{"formula": "amorphous In-Zn oxide (In:Zn = 1:5)", "case": "Zn atom (bonded to 4 O; 3.63 Å from the defect) at an O vacancy (charge +2; the missing O was bonded to 3 In and 1 Zn; nearest metals In at 2.3 Å, In at 2.4 Å, In at 2.7 Å, Zn at 2.8 Å and Zn at 3.2 Å)", "xc": "HSE06 on r²SCAN geometries", "remark": "such values missed their lab check; a learned potential made the glass; the sign means little, as η is near 1", "C_Q(⁶⁷Zn) [MHz]": -11.0}
{"formula": "amorphous indium-zinc oxide (1:2 In:Zn)", "case": "Zn atom (neighbours O at 1.99, 2.08, 2.11 and 2.20 Å; H at 1.62 Å; nearest metal Zn at 3.05 Å; 1.62 Å from the defect) at an O vacancy holding two H (charge 0; as two H on metals; the missing O was bonded to 1 In and 3 Zn; nearest metals Zn at 1.8 Å, In at 1.8 Å, Zn at 2.2 Å, Zn at 2.7 Å and In at 3.2 Å)", "xc": "HSE06 on r²SCAN geometries", "remark": "such values missed their lab check; a learned potential made the glass", "C_Q(⁶⁷Zn) [MHz]": -22.8, "quadrupole asymmetry parameter η": 0.74}